DFT results

| formula | symmetry | system | theory | remark | calculated electronic band gap [eV] |
|---|---|---|---|---|---|
| Cs3La2ScS6 | Cm | - | HSE06 | - | 3.28 |
| BaZnO2 | P3121 | -3.6% uniaxial strain along [0001], other dimensions held | HSE06 | - | 4.17 |
| YRuIr | Imma | +1.5% biaxial strain in the (001) plane | LDA | - | 0.00 |
| KAs3 | I4/mcm | - | r2SCAN | doubtful: it relaxed to a cell whose proportions differ from the given one's by over 8% | 0.64 |
| SrBaSbI | R3m, rhombohedral | - | HISS | - | 1.87 |
| Ta<sub>2</sub>AsP | Cm, monoclinic | - | HSE06 | - | 0.00 |
| AuZrCl<sub>6</sub> | P-1, triclinic | -1% biaxial strain parallel to (010) | rVV10 | - | 0.00 |
| In<sub>6</sub>As<sub>2</sub>PSb<sub>3</sub> | C2/m, monoclinic | - | HSE06 | - | 0.00 |
| Ca<sub>2</sub>O<sub>2</sub>Cl<sub>3</sub> | C2/m, monoclinic | - | PBEsol | - | 0.00 |
| NiPt<sub>2</sub>Ru<sub>3</sub> | P4/mmm, tetragonal | +1.5% biaxial strain parallel to (100) | HSE06 | - | 0.00 |
| stannite-type CdCu<sub>2</sub>SiTe<sub>4</sub> | - | -3% uniaxial strain parallel to [100] | mBJ | - | 0.90 |
| Pt2Ge | I4/mmm | - | HSEsol | - | 0.00 |